Simulation summary

Au<sub>2</sub>CuSi (space group No. 44) by r2SCAN -> mean atoms-in-molecules (AIM) charge on Au -0.41 e, mean atoms-in-molecules (AIM) charge on Cu 0.19 e, mean atoms-in-molecules (AIM) charge on Si 0.64 e
La<sub>6</sub>Zn<sub>5</sub>Si (space group No. 65) by r2SCAN -> mean atoms-in-molecules (AIM) charge on La 1.17 e, mean atoms-in-molecules (AIM) charge on Zn -1.05 e, mean atoms-in-molecules (AIM) charge on Si -1.77 e
ZnCo<sub>2</sub>SbO<sub>6</sub> (space group No. 1) by r2SCAN+U -> mean atoms-in-molecules (AIM) charge on Zn 1.40 e, mean atoms-in-molecules (AIM) charge on Co 1.50 e, mean atoms-in-molecules (AIM) charge on Sb 3.01 e, mean atoms-in-molecules (AIM) charge on O -1.23 e
Mg<sub>2</sub>TaNb<sub>2</sub>O<sub>8</sub> (space group No. 2) by r2SCAN -> mean atoms-in-molecules (AIM) charge on Mg 1.75 e, mean atoms-in-molecules (AIM) charge on Ta 2.88 e, mean atoms-in-molecules (AIM) charge on Nb 2.29 e, mean atoms-in-molecules (AIM) charge on O -1.37 e
La<sub>2</sub>Ni<sub>3</sub>AgGe<sub>4</sub> (space group No. 115) by r2SCAN -> mean atoms-in-molecules (AIM) charge on La 1.54 e, mean atoms-in-molecules (AIM) charge on Ni -0.40 e, mean atoms-in-molecules (AIM) charge on Ag -0.38 e, mean atoms-in-molecules (AIM) charge on Ge -0.38 e
Y4IrIn (space group F-43m) by r2SCAN -> mean atoms-in-molecules (AIM) charge on Y 1.20 e, mean atoms-in-molecules (AIM) charge on Ir -3.00 e, mean atoms-in-molecules (AIM) charge on In -1.71 e
AmS (space group Fm-3m) by r2SCAN -> mean atoms-in-molecules (AIM) charge on Am 1.42 e, mean atoms-in-molecules (AIM) charge on S -1.42 e
BiOTeSe<sub>2</sub> (space group No. 129) by r2SCAN -> mean atoms-in-molecules (AIM) charge on Bi 1.77 e, mean atoms-in-molecules (AIM) charge on O -1.23 e, mean atoms-in-molecules (AIM) charge on Te 0.60 e, mean atoms-in-molecules (AIM) charge on Se -0.57 e
PdAgAuSn<sub>2</sub> (space group No. 129) by r2SCAN -> mean atoms-in-molecules (AIM) charge on Pd -0.55 e, mean atoms-in-molecules (AIM) charge on Ag 0.06 e, mean atoms-in-molecules (AIM) charge on Au -0.75 e, mean atoms-in-molecules (AIM) charge on Sn 0.62 e
K<sub>2</sub>CeSc<sub>2</sub>Se<sub>6</sub> (space group No. 12) by r2SCAN+rVV10 -> mean atoms-in-molecules (AIM) charge on K 0.81 e, mean atoms-in-molecules (AIM) charge on Ce 1.85 e, mean atoms-in-molecules (AIM) charge on Sc 1.81 e, mean atoms-in-molecules (AIM) charge on Se -1.18 e
Nb<sub>2</sub>Pd<sub>6</sub>Pt (space group No. 12) by r2SCAN -> mean atoms-in-molecules (AIM) charge on Nb 1.47 e, mean atoms-in-molecules (AIM) charge on Pd -0.36 e, mean atoms-in-molecules (AIM) charge on Pt -0.77 e
Ba<sub>2</sub>TlPb (space group No. 11) by r2SCAN -> mean atoms-in-molecules (AIM) charge on Ba 1.20 e, mean atoms-in-molecules (AIM) charge on Tl -1.02 e, mean atoms-in-molecules (AIM) charge on Pb -1.38 e